Within BEEF-vdW, the (010) surface of Zn4SSe3 (Cm) (3.9 Å film) is found to have an electron affinity χ of 3.67 eV.